Calculated properties

compound	symmetry	method	remark	E_f [eV per atom]
tetragonal Bi5AlIn4	I-4	DFT-HSE06	doubtful: it includes the strain energy of another functional's geometry	-0.06
Na2GeSeTe	P21/m	DFT-r2SCAN	-	-0.77
monoclinic Al2Cu2S3Te	C2	PET-MAD-S 1.6 (machine-learned potential)	-	-0.81
rhombohedral SrSbO3	R-3	r2SCAN+rVV10	doubtful: it includes the strain energy of another functional's geometry	-2.32
orthorhombic InGaAsBi	I212121	WC	-	-0.06
tetragonal Zn3AuZr4	P4/mmm	DFT-r2SCAN	-	-0.36
tetragonal GaCaN	P4/nmm	r2SCAN+D3(BJ)	doubtful: it includes the strain energy of another functional's geometry	-0.93
trigonal IrLiRb2Br6	P-3m1	DFT (LDA)	doubtful: it includes the strain energy of another functional's geometry	-1.41
rhombohedral AlGaIn2Sb4	R3m	PET-OMAD-S+D3(BJ) (machine-learned potential)	-	0.00
trigonal Hg3BeTe4	P3m1	SevenNet-0 (machine-learned potential)	-	-0.18
tetragonal GaSc2YO	P4/mmm	DFT-PBEsol	-	-1.56
hexagonal Ir2Si	P-62m	DFT-HSE06	-	-0.44
tetragonal PdAu2	I4/mmm	DFT-HSE06	doubtful: it includes the strain energy of another functional's geometry	-0.10
monoclinic In3Zn3As2PTe3	Cm	DFT-HSE06	-	-0.47
orthorhombic PdFrO2	Cmcm	BEEF-vdW	doubtful: it includes the strain energy of another functional's geometry	-0.85
SrMg4S5	C2/m	DFT-r2SCAN	-	-1.79